{"formula": "Cs₇Nb(SO₄)₆", "sg": "No. 148", "xc": "r2SCAN meta-GGA", "energy of formation [eV per atom]": -1.96}
{"formula": "Nb₂V₄Co₃N₃", "sg": "No. 15", "xc": "r2SCAN meta-GGA", "energy of formation [eV per atom]": -0.73}
{"formula": "NaCu4F8", "sg": "C2/m", "xc": "r2SCAN+U", "energy of formation [eV per atom]": -1.88}
{"formula": "Cu₅Al₂Te₇", "sg": "No. 5", "xc": "r2SCAN+rVV10", "energy of formation [eV per atom]": -0.25}
{"formula": "RaMg(CO₃)₂", "sg": "No. 166", "xc": "r2SCAN meta-GGA", "energy of formation [eV per atom]": -2.31}
{"formula": "Ag₃PuF₈", "sg": "No. 12", "xc": "r2SCAN+U", "energy of formation [eV per atom]": -2.35}
{"formula": "CsLiOsCl₆", "sg": "No. 149", "xc": "r2SCAN+rVV10", "energy of formation [eV per atom]": -1.37}
{"formula": "VWRh6", "sg": "P4/mmm", "xc": "r2SCAN meta-GGA", "energy of formation [eV per atom]": -0.33}
{"formula": "Tl2BaTcI8", "sg": "P-1", "xc": "r2SCAN+rVV10", "energy of formation [eV per atom]": -0.81}
{"formula": "CaAu₂Ge", "sg": "No. 63", "xc": "r2SCAN meta-GGA", "energy of formation [eV per atom]": -0.57}
{"formula": "AgCoF₄", "sg": "No. 12", "xc": "r2SCAN+U", "energy of formation [eV per atom]": -1.83}
{"formula": "RbCdRhBr₆", "sg": "No. 149", "xc": "r2SCAN+rVV10", "energy of formation [eV per atom]": -1.00}